[r²SCAN] Mg5Zn2Sn (I4/mcm): CIELAB lightness = 90, CIELAB a* = 0.00, color parameter b* = 1, chroma (C*ab) = 1